With r²SCAN, we obtain for the (010) surface of Hf4AlSi4 in C2/m (ending in Hf4AlSi4 over Hf4AlSi4) a surface relaxation Δz of the outer Hf atoms (relative to the slab center, outward positive) of -0.12 angstrom, a surface relaxation Δz of the outer Al atoms (relative to the slab center, outward positive) of 0.27 angstrom and a surface relaxation Δz of the outer Si atoms (relative to the slab center, outward positive) of 0.12 angstrom.
Calculations on a neutral gallium-site vacancy in GaAl3O6 in P-1, no. 2 (Ga-rich conditions) with r²SCAN yield a net magnetic moment change Δμ of 3 μB.
Calculations on the (100) surface of Ta9VO25 in I-4 (ending in O over Ta (out of TaO), O (out of TaO2), half a plane of O, TaO (out of TaO2), O (out of TaO) and O) with r²SCAN yield an energy of occupied surface states above the valence band maximum of 0.52 eV and an isotropic part of the surface stress tensor (positive for tension) of 2.6 N/m.
With r²SCAN, we obtain for a (001)-oriented surface of ThCr2Si2-type LaCo2P2 in I4/mmm, no. 139 (top layer P, then 2 Co) a work function Φ of 5.03 eV.
Calculations on Au(O2)F in C2221 with HSE06 yield a computed electronic band gap of a single layer of 2.34 eV.
Calculations on a carbon atom occupying a nitrogen lattice site in YWN3 in C2/c, no. 15 (on the 8f position with (x, y, z) = (0.14, 0.5, 0.44)) with r2SCAN with HSE06 band edges (remark: further charges may be stable) yield a FWHM at 300 K of the luminescence from electron capture by a centre of charge 0 of 0.40 eV.
With DD-RSH-CAM, we obtain for a fluorine-site vacancy in NaVO2F2 in P2_1, no. 4 (site at 0.36 0.5 0.24, multiplicity 2, Wyckoff letter a) (remark: further charges may be stable) a (1+/0) CTL above the VBM of 2.95 eV and a (1+/0) CTL below the CBM of 3.28 eV.
With r2SCAN with HSE06 band edges, we obtain for N on Se's site in marcasite-type FeSe2 in Pnnm (remark: further charges may be stable) a FWHM at 300 K of the luminescence from hole capture by a centre of charge -1 of 0.28 eV.
With r²SCAN, we obtain for a (010)-oriented surface of zinc selenite (ZnSeO3) in Pbca, no. 61 (top layer O, then Se, from the bulk band edges) an electron affinity (EA) of 2.02 eV.
With r2SCAN with HSE06 band edges, we obtain for a lithium-site vacancy in cation-ordered rock-salt lithium orthoniobate a number of unpaired electrons (q = +2) of 1, a number of unpaired electrons (q = +1) of 0.00, a number of unpaired electrons (q = 0) of 1 and a number of unpaired electrons (q = -1) of 0.00.
With r2SCAN with HSE06 band edges, we obtain for Ge on Si's site in alpha-quartz SiO2 in P3221 a FWHM at 300 K of the luminescence from hole capture by a centre of charge -2 of 1.01 eV.
With r2SCAN with HSE06 band edges, we obtain for a nitrogen atom occupying a sulfur lattice site in Sr3B2S6 in C2/c, no. 15 (on the 8f position with (x, y, z) = (0.07, 0.2, 0.93)) a FWHM at 300 K of the luminescence from electron capture by a centre of charge 0 of 0.65 eV.
Calculations on a silicon-site vacancy paired with an arsenic atom occupying a silicon lattice site in 4H-silicon carbide with HSE06 (remark: As_Si–v_Si(+1) can rearrange into a lower defect; As_Si–v_Si can rearrange into a lower defect; v_Si can rearrange into a lower defect) yield a complex binding energy (> 0 is attractive) for Fermi energy at the valence band edge of 0.01 eV.
With r2SCAN+rVV10, we obtain for a (001)-oriented surface of Ge4Se3S in P-1, no. 2 (top layer 2 Ge, then SeS) a specific surface energy of 0.26 J/m².
Calculations on a zinc atom occupying an indium lattice site paired with a titanium atom occupying an indium lattice site in bixbyite indium sesquioxide with PBE0 (remark: the host may rearrange around Ti_In–Zn_In(+2)) yield a (2+/1+) CTL above the VBM of 0.61 eV.
Calculations on the (001) surface of PdPtAgZn in P4mm (ending in Pd over Zn) with r²SCAN yield a work function Φ of 4.80 eV.
Calculations on a vanadium atom occupying a titanium lattice site in rutile (titania) with HSE06 yield a ZPL energy for electron capture by the +1 charge state of 1.88 eV, a reorganisation energy λ for electron capture by a centre of charge +1 of 1.22 eV, an average phonon energy ⟨ħω⟩ for electron trapping at a defect of charge +1 of 79 meV, a lower-bound estimate of the Huang–Rhys parameter S for electron trapping in charge state +1 of 15.4 and a classical NMP barrier (e⁻ capture, initial charge state +1) of 0.09 eV.
With HSE06, we obtain for the (001) surface of Ge8Se7S in P-1 (ending in 4 Ge over 4 Se, from the bulk band edges) an electron affinity (EA) of 3.59 eV.
Calculations on a chromium atom occupying a zinc lattice site in β-NaFeO2-type zinc germanium nitride with r2SCAN with HSE06 band edges yield a ZPL energy for electron capture by the +2 charge state of 1.98 eV, a reorganisation energy λ for electron capture by a centre of charge +2 of 0.62 eV, an average phonon energy ⟨ħω⟩ for electron trapping at a defect of charge +2 of 78 meV, a lower-bound estimate of the Huang–Rhys parameter S for electron trapping in charge state +2 of 7.9, a classical NMP barrier (e⁻ capture, initial charge state +2) of 0.75 eV and an Eem (radiative e⁻ capture, initial charge +2) of 1.36 eV.
Calculations on RbIn5S8 in C2/m with r2SCAN with HSE06 band edges yield a p-type limit of EF − EV of 0.74 eV and an n-type Fermi-level limit below the conduction band edge of 0.32 eV.
With r2SCAN with HSE06 band edges, we obtain for Pb on Bi's site in Bi14O16(SeO4)5 in C2 (site 4c at 0.24 0 0.82) (remark: further charges may be stable) a number of unpaired electrons (q = +2) of 1 and a number of unpaired electrons (q = -1) of 0.00.
With r²SCAN, we obtain for a (110)-oriented surface of Sr3Ru2O9 in P-1, no. 2 (top layer O, then Sr2O4, O and 2 O, from the bulk band edges) an electron affinity (EA) of 4.78 eV.
With r²SCAN, we obtain for a (12-3)-oriented surface of Y4Zr3O12 in P1, no. 1 (top layer Y4Zr3O12, then Y4Zr3O12) an average surface energy of 1.36 J/m², an energy of occupied surface states above the valence band maximum of 0.71 eV, an E_CBM − ESS (lowest unoccupied surface state) of 0.37 eV and a mean surface stress (fxx + fyy)/2 (tension positive) of 1.3 N/m.
With r2SCAN with HSE06 band edges, we obtain for a tantalum atom occupying a titanium lattice site in Ba4Ti3O10 in Fmm2, no. 42 (4a site at x = 0, y = 0, z = 0.49, growth conditions giving the lowest defect formation energy) (remark: further charges may be stable) an E_f(q = +1, EF = E_VBM) of -3.41 eV.
With r2SCAN with HSE06 band edges, we obtain for Al vacancy in Ga3AlN4 in Pm a ZPL energy for electron capture by the -2 charge state of 1.10 eV, a reorganisation energy λ for electron capture by a centre of charge -2 of 0.53 eV, an average phonon energy ⟨ħω⟩ for electron trapping at a defect of charge -2 of 61 meV, a lower-bound estimate of the Huang–Rhys parameter S for electron trapping in charge state -2 of 8.7, a classical NMP barrier (e⁻ capture, initial charge state -2) of 0.15 eV and an Eem (radiative e⁻ capture, initial charge -2) of 0.57 eV.
With r2SCAN with HSE06 band edges, we obtain for Al on Ca's site in Ca2Al2O5 in Ima2 (in the growth that favours it most) a defect formation energy at mid-gap of 1.07 eV.
With r2SCAN+rVV10 with HSE06 band edges, we obtain for a selenium-on-cadmium antisite defect in MgCd4Se5 in I-4, no. 82 a ZPL energy for electron capture by the +1 charge state of 1.33 eV, a reorganisation energy λ for electron capture by a centre of charge +1 of 0.59 eV, an average phonon energy ⟨ħω⟩ for electron trapping at a defect of charge +1 of 20 meV, a classical NMP barrier (e⁻ capture, initial charge state +1) of 0.24 eV, an Eem (radiative e⁻ capture, initial charge +1) of 0.75 eV and a FWHM at 300 K of the luminescence from electron capture by a centre of charge +1 of 0.42 eV.
Calculations on an oxygen self-interstitial in LaTmO3 in Pnma, no. 62 (Δμ at the growth limit of lowest defect ΔHf) with r2SCAN with HSE06 band edges (remark: further charges may be stable) yield an E_f(q = +2, EF = E_VBM) of 1.06 eV, an E_f(q = +1, EF = E_VBM) of 1.18 eV, an E_f(q = 0, EF = E_VBM) of 1.93 eV and an E_f(q = -2, EF = E_VBM) of 6.26 eV.
With RPA+ on HSE06's orbitals, we obtain for Mo(i) diffusion in germanium (Ge) (diamond-cubic, net charge 0) (remark: At the highest saddle the closed shell isn't the lowest electronic state; If the spin changes on the way, to 2 unpaired electrons, the barrier in r2SCAN in the smaller cell could be as low as 0.80 eV; If the spin changes on the way, to 4 unpaired electrons, the barrier in r2SCAN could be as low as 0.80 eV; If the spin changes on the way, to 4 unpaired electrons, the barrier in HSE06 could be as low as 0.87 eV; The program warned of gap_may_close) an E_mig for diffusion in three dimensions of 1.41 eV.
Calculations on a chemically disordered alloy of (VxAl1−x)2O3 (x = 0.625) in C2/c, no. 15 with r2SCAN+U yield an average V–O nearest-neighbor distance of 2.02 angstrom and an average Al–O nearest-neighbor distance of 1.94 angstrom.
Calculations on a (010)-oriented surface of β-tellurium dioxide (top layer O, then Te, O and O, from the bulk band edges) with r2SCAN+rVV10 yield an electron affinity (EA) of 4.13 eV.
Calculations on a (001)-oriented surface of Ru7IrO16 in Immm, no. 71 (top layer Ru2O4, then Ru2O4 and RuIrO4) with r²SCAN yield a work function Φ of 4.41 eV.